Simulation summary

fully strained Al0.25Ga0.75N on (0001) GaN, Ga atom (bonded to 1 H at 1.83 Å and 4 N at 1.99 to 2.04 Å; bonded to the added H; 6.1 Å into the Al0.25Ga0.75N from the interface at the N face (000-1) of GaN) at interstitial H (charge -1; 5.4 Å into the Al0.25Ga0.75N from the interface at the N face (000-1) of GaN) in a stack by HSE06 (remark: one small model of the interface; the alloy is an ordered stand-in) -> intrinsic-atomic-orbital (IAO) charge of Ga (ground state) 0.82 e
Al2O3/Al0.25Ga0.75N(0001), Ga atom (bonded to 1 O at 1.84 Å and 3 N at 1.93 to 1.95 Å; 1.1 Å into the Al0.25Ga0.75N from the interface at the Ga face (0001) of Al0.25Ga0.75N) in a stack by HSE06 (remark: one small model of the interface; the glass has partly ordered) -> intrinsic-atomic-orbital (IAO) charge of Ga (ground state) 0.91 e
SiO2 on polar GaN surfaces, Ga atom (bonded to 3 O at 1.80 to 1.83 Å and 1 N at 1.98 Å; 1.2 Å into the amorphous SiO2 from the interface at the N face (000-1) of GaN) in a stack by HSE06 (remark: one small model of the interface) -> intrinsic-atomic-orbital (IAO) charge of Ga (ground state) 1.14 e
Si3N4 on the polar faces of GaN, Ga atom (bonded to 4 N at 1.92 to 1.97 Å; 0.8 Å into the GaN from the interface at the Ga face (0001) of GaN) in a stack by HSE06 (remark: one small model of the interface) -> intrinsic-atomic-orbital (IAO) charge of Ga (ground state) 0.86 e
HfO2 on InGa3Zn2O8 (both amorphous), Ga atom (bonded to 4 O at 1.82 to 1.95 Å; 2.5 Å from the defect's centre; 5.1 Å into the amorphous InGa3Zn2O8 from the interface) at an O vacancy (charge +2; 4.1 Å into the amorphous InGa3Zn2O8 from the interface) in a stack by HSE06 (remark: one small model of the interface; includes a wider rearrangement of the stack; atoms move off their sites) -> intrinsic-atomic-orbital (IAO) charge of Ga (ground state) 1.04 e
Al2O3 on In0.5Ga0.5As(001) (As-term.), Ga atom (bonded to 1 O at 1.93 Å and 3 As at 2.43 to 2.61 Å; bonded to the added O; 2.1 Å into the In0.5Ga0.5As from the interface) at O on As's site with added H (charge +2; 3.0 Å into the In0.5Ga0.5As from the interface) in a stack by HSE06 (remark: one small model of the interface; the alloy is an ordered stand-in) -> intrinsic-atomic-orbital (IAO) charge of Ga (ground state) 0.44 e
Al2O3 on GaAs(001) (As-term.), Ga atom (bonded to 4 As at 2.44 to 2.51 Å; 2.3 Å into the GaAs from the interface) in a stack by HSE06 (remark: one small model of the interface) -> intrinsic-atomic-orbital (IAO) charge of Ga (ground state) 0.08 e
Al2O3 on InGaZnO4 (both amorphous), Ga atom (bonded to 3 O at 1.76 to 1.91 Å and 1 N at 2.05 Å; bonded to the added N; 4.1 Å into the amorphous InGaZnO4 from the interface) at an O vacancy with added N (charge +3; spin moment 2 μB; 2.7 Å into the amorphous InGaZnO4 from the interface) in a stack by HSE06 (remark: one small model of the interface; includes a wider rearrangement of the stack; atoms move off their sites) -> intrinsic-atomic-orbital (IAO) charge of Ga (ground state) 1.00 e
amorphous HfO2 on amorphous In3GaZn2O8, Ga atom (bonded to 6 O at 1.95 to 2.05 Å; 4.0 Å into the amorphous In3GaZn2O8 from the interface) in a stack by HSE06 (remark: one small model of the interface) -> intrinsic-atomic-orbital (IAO) charge of Ga (ground state) 1.03 e
SiO2 on InGaZnO4 (both amorphous), Ga atom (bonded to 4 O at 1.83 to 1.90 Å; 2.4 Å from the defect's centre; 6.0 Å into the amorphous InGaZnO4 from the interface) at an O vacancy with added H (charge +3; 6.3 Å into the amorphous InGaZnO4 from the interface) in a stack by HSE06 (remark: one small model of the interface; includes a wider rearrangement of the stack; atoms move off their sites; the passivant doesn't stay bonded at the defect) -> intrinsic-atomic-orbital (IAO) charge of Ga (ground state) 1.04 e
amorphous Al2O3 on amorphous In3GaZn2O8, Ga atom (bonded to 5 O at 1.91 to 2.12 Å; 1.0 Å into the amorphous In3GaZn2O8 from the interface) in a stack by HSE06 (remark: one small model of the interface) -> intrinsic-atomic-orbital (IAO) charge of Ga (ground state) 1.07 e
a-SiO2/β-Ga2O3(001), Ga atom (bonded to 4 O at 1.82 to 1.89 Å; 4.6 Å into the β-Ga2O3 from the interface) in a stack by HSE06 (remark: one small model of the interface) -> intrinsic-atomic-orbital (IAO) charge of Ga (ground state) 1.14 e